We ran DFT-HSE06 on YLaNi4Ga2 (space group P-6m2, #187) and found that its density of states within about 0.2 eV of the Fermi energy is 0.463 states/eV per atom.
When Mo2Ru3Ag3 (space group Amm2, #38) is calculated with DFT-r2SCAN, the density of states within about 0.2 eV of the Fermi energy is 0.643 states/eV per atom.
We ran optB88-vdW on RuSn2 (space group I4/mcm, #140) ((110) biaxial strain, ε = +1%) and found that its density of states within about 0.2 eV of the Fermi energy is 0.728 states/eV per atom, its total energy per atom referenced to zero strain is 2.399 meV/atom and its mean in-plane normal stress in the tension-positive convention is 1.833 GPa.
We ran LDA+SOC on Ta5Ru (space group P4/mmm, #123) and found that its density of states within about 0.2 eV of the Fermi energy is 0.746 states/eV per atom.
When ScPt2Sn (space group I4/mmm) is calculated with DFT-PBEsol, the density of states within about 0.2 eV of the Fermi energy is 0.503 states/eV per atom, the Fermi-surface average of v_F is 6.070 10⁵ m/s, the c11 is 212.2 GPa, the c12 is 109.0 GPa, the c13 is 162.0 GPa and the c33 is 173.3 GPa.
We ran DFT-HSE06 on In4Sb3Se (space group Pmm2, #25) and found that its density of states within about 0.2 eV of the Fermi energy is 0.396 states/eV per atom.
When CuAu-type NbIr is calculated with SCAN, the density of states within about 0.2 eV of the Fermi energy is 0.767 states/eV per atom and the Fermi-surface average of v_F is 6.369 10⁵ m/s.
We ran DFT-PBEsol on CrB-type ScSi (space group Cmcm, #63) and found that its density of states within about 0.2 eV of the Fermi energy is 0.523 states/eV per atom and its Fermi-surface average of v_F is 4.280 10⁵ m/s.
We ran HSEsol on ZrNbMo4 (space group P-3m1, #164) and found that its density of states within about 0.2 eV of the Fermi energy is 0.548 states/eV per atom, its G_H is 78.81 GPa, its E_Hill is 212.2 GPa, its c11 is 357.4 GPa, its c12 is 163.5 GPa and its c13 is 198.7 GPa.
We ran DFT-PBEsol on Au3Zn (space group P4/mmm, #123) and found that its density of states within about 0.2 eV of the Fermi energy is 0.273 states/eV per atom, its Fermi-surface average of v_F is 11.54 10⁵ m/s, its direction-averaged Drude plasma frequency is 8.425 eV, its bare in-plane plasma frequency ω_p,ab is 8.398 eV, its intraband plasma energy for polarisation parallel to the c axis is 8.480 eV and its orientation-averaged ρλ product is 8.825 10⁻¹⁶ Ω m².
We ran DFT-HSE06 on In3S2 (space group R-3m, #166) (using the Sc3S2 cell parameters) and found that its density of states within about 0.2 eV of the Fermi energy is 0.205 states/eV per atom.
When LaYPdGa (space group Amm2) is calculated with DFT-r2SCAN, the density of states within about 0.2 eV of the Fermi energy is 0.699 states/eV per atom, the Fermi-surface average of v_F is 3.166 10⁵ m/s, the direction-averaged Drude plasma frequency is 2.927 eV and the orientation-averaged ρλ product is 21.39 10⁻¹⁶ Ω m².